Calculated properties

formula & symmetry & system & functional & remark & result \\
\hline
SrZn2Al5 & Immm & (100) surface, 10.4 Å film & vdW-DF & - & N(E) within ~0.2 eV of E_F 0.332 states/eV per atom \\
BaPd2Al5 & Immm & (100) surface, 10.4 Å film & PBEsol & - & N(E) within ~0.2 eV of E_F 0.592 states/eV per atom \\
PdPt4Zr (010) surface & Cmcm & 5.9 Å film & TASK & - & N(E) within ~0.2 eV of E_F 0.700 states/eV per atom \\
Ag7Pt3 (110) surface & Pmm2 & 6.9 Å film & PBEsol & - & N(E) within ~0.2 eV of E_F 0.634 states/eV per atom \\
Zn2ZrSc & Fm-3m & - & OFR2 & - & N(E) within ~0.2 eV of E_F 0.884 states/eV per atom; average Fermi velocity 2.558 10⁵ m/s \\
HfGe2 (0001) surface & P6222 & 21.0 Å film & r2SCAN & - & N(E) within ~0.2 eV of E_F 0.417 states/eV per atom \\
Cu3CoTi4 (100) surface & I4mm & 8.6 Å film & PBEsol & - & N(E) within ~0.2 eV of E_F 0.861 states/eV per atom \\
RhYGe (110) surface & Pnma & 5.4 Å film & HSE06 & - & N(E) within ~0.2 eV of E_F 0.427 states/eV per atom \\
FeMn3 & P63/mmc & - & HSE06 & - & N(E) within ~0.2 eV of E_F 0.872 states/eV per atom \\
Ru2EuAs2 & - & (101) thin film, about 8 Å thick & HSE06 & - & N(E) within ~0.2 eV of E_F 0.379 states/eV per atom; spin polarization near the Fermi level 36.68 %; maximum spin magnetic moment on a single atom 6.976 μB \\
CrB-type GaSc (100) surface & - & 15.8 Å film & LDA & - & N(E) within ~0.2 eV of E_F 0.966 states/eV per atom \\
La5CoAu2 & Pbam & (010) surface, 12.4 Å film & r2SCAN+rVV10 & - & N(E) within ~0.2 eV of E_F 0.941 states/eV per atom \\
Au3Co2Ti3 (10-10) surface & P-62m & 11.8 Å film & LDA & - & N(E) within ~0.2 eV of E_F 1.014 states/eV per atom \\
In3AsS2 & Immm & - & TASK & - & N(E) within ~0.2 eV of E_F 0.226 states/eV per atom \\
Co3MoTi4 (110) surface & P4/mmm & 10.7 Å film & r2SCAN+rVV10 & - & N(E) within ~0.2 eV of E_F 0.760 states/eV per atom \\
MgAuCu2 & I4/mmm & (100) surface, 3.9 Å film & r2SCAN & - & N(E) within ~0.2 eV of E_F 0.413 states/eV per atom \\
LaUAs2 & P4/mmm & - & PBEsol & - & N(E) within ~0.2 eV of E_F 1.938 states/eV per atom; average Fermi velocity 1.113 10⁵ m/s; spin polarization near the Fermi level 83.66 %; VRH shear modulus G 43.10 GPa; E_Hill 110.3 GPa; C11 133.8 GPa \\
VMoRu & P4/nmm & (100) surface, 6.0 Å film & BEEF-vdW & - & N(E) within ~0.2 eV of E_F 1.004 states/eV per atom \\
Pd3NiSb8 & R-3 & (0001) surface, 11.1 Å film & LDA & - & N(E) within ~0.2 eV of E_F 0.448 states/eV per atom \\
InPd7 (100) surface & I4/mmm & 7.8 Å film & r2SCAN & - & N(E) within ~0.2 eV of E_F 1.209 states/eV per atom \\
GaFeV (110) surface & I4mm & 14.1 Å film & r2SCAN+rVV10 & - & N(E) within ~0.2 eV of E_F 0.751 states/eV per atom \\
NiRuMo2 (100) surface & I4/mmm & 3.8 Å film & rMS-RPBEl & doubtful & N(E) within ~0.2 eV of E_F 0.997 states/eV per atom \\
Pd2AgGa & - & (110) film, about 8 Å thick & PBEsol & - & N(E) within ~0.2 eV of E_F 0.340 states/eV per atom \\
PtAg3 & Pm-3m & (311) surface, 3.6 Å film & PBEsol & doubtful & N(E) within ~0.2 eV of E_F 0.401 states/eV per atom \\